Calculated properties

Within PBEsol, CoPd4RuSi3 [Amm2] is found to have a bulk modulus of 208 GPa.
Within HSE06, Sr2HfO4 [I4/mmm] (at 15 GPa) is found to have a bulk modulus of 199 GPa.
LaAg2NaP2 [P-3m1] was studied in PET-OMAD-S (machine-learned potential), where its bulk modulus equals 48 GPa.
Within SevenNet-l3i5+D3(BJ) (machine-learned potential), Al4TeSe2S [P3m1] is found to have a bulk modulus of 23 GPa.